First-principles data

w-aluminum nitride, complex formed by a Zn substitutional on Al and a Ge substitutional on Al, charge -1, spin 1/2, about C1 symmetry, nucleus: N with 3 Al at 1.86 to 1.88 Å and 1 Ge at 1.99 Å, 1.99 Å from the atom with the most spin by DD-PBE0 on HSE06 geometries (remark: this charge is never the stable one) => isotropic hyperfine parameter A$_{iso}$ of ¹⁴N 74.7 MHz, axial part b of the ¹⁴N hyperfine interaction (A∥ = a$_{iso}$ + 2b) 6.33 MHz, quadrupolar coupling constant C$_{Q}$ for nitrogen-14 1.28 MHz, atomic spin population (Voronoi partitioning) 0.145 electrons